Simulation summary

formula  symmetry  case  method  remark  result
tetragonal SrCaTi<sub>2</sub>O<sub>6</sub>  I-42m, No. 121  neutral point defect Ti<sub>Ca</sub>, 40-atom simulation cell  PBEsol  doubtful: the moment doesn't fit the electron count, so bands are partly filled on this k-mesh  total spin magnetic moment of the cell 0.537 Bohr magnetons; max. atomic spin moment m<sub>s</sub> 0.456 Bohr magnetons
loellingite iron diarsenide  -  (010) slab, 18.0 Å thick  PBE  doubtful  average nearest-neighbor distance ⟨d<sub>NN</sub>⟩ 2.343 Å; distance between the top and bottom atomic planes of the slab 16.79 Å; shortest interatomic distance 2.250 Å
Pb2ZrTiO6  P4mm  -  HSE06  -  calculated widest gap in the density of states around E<sub>F</sub> 3.560 eV; calculated gap between the highest occupied and lowest unoccupied levels 3.560 eV
B20 cobalt monosilicide  P2<sub>1</sub>3, No. 198  neutral point defect V<sub>Si</sub>, 32-atom simulation cell  PBE  doubtful: the moment doesn't fit the electron count, so bands are partly filled on this k-mesh  total spin magnetic moment of the cell 3.573 Bohr magnetons; max. atomic spin moment m<sub>s</sub> 0.378 Bohr magnetons
orthorhombic InAl<sub>3</sub>As<sub>4</sub>  Amm2, No. 38  -  SCAN  -  hole conductivity effective mass (directional harmonic mean) 0.215 m_e
trigonal TiTaN<sub>2</sub>  P-3m1, No. 164  -  PBE  -  heat of formation -1.17 eV per atom
trigonal H<sub>2</sub>NiO<sub>2</sub>  P-3m1, No. 164  isolated sheet, 2L  LDA  -  ionisation energy 2.23 eV
monoclinic InGaB<sub>2</sub>N<sub>4</sub>  Pm, No. 6  -  PBE  -  crystallographic density D<sub>x</sub> 5.779 g cm⁻³; average nearest-neighbor distance ⟨d<sub>NN</sub>⟩ 1.679 Å; a-axis lattice constant 4.743 Å; lattice parameter b 2.943 Å; c-axis length 5.396 Å; angle β between the conventional lattice vectors a and c 90.05 °
Ta2NbC3  I4/mmm  (001) surface, 13.5 Å film  PBE  -  E<sub>surf</sub> 1.43 J/m²
Cu2O  Pn-3m  (111) surface, 7.3 Å film  PBEsol  -  E<sub>surf</sub> 0.93 J/m²
rhombohedral Ga<sub>2</sub>AsBi  R3m, No. 160  -  PBEsol  -  calculated E<sub>gap</sub> 0.00 eV
indium metal (In)  -  film, in (001) orientation,, approx. thickness 12 Å, Fe instead of the outermost In  PBEsol  doubtful  near-Fermi-level density of states (DOS, window half-width ≈ 0.2 eV) 0.966 states/eV per atom
Cs2BrCl  P4/mmm  -  PBEsol  -  mean clamped-ion dielectric constant 3.080; n<sub>∞</sub> (orientational average) 1.755; Δn (n<sub>e</sub> − n<sub>o</sub>) 0.003
monoclinic Cd<sub>6</sub>SeS<sub>5</sub>  Cm, No. 8  -  PET-OMAD-S+D3(BJ) (machine-learned potential)  -  bulk modulus B 63 GPa
orthorhombic TiTaVMoSi<sub>8</sub>  Pmm2, No. 25  -  PBE  -  avg. distance from V to its 8 NNs 2.559 Å
nickel monotelluride (NiTe)  -  film, in (11-20) orientation,, roughly 8 angstroms thick  PBEsol  -  near-Fermi-level density of states (DOS, window half-width ≈ 0.2 eV) 0.642 states/eV per atom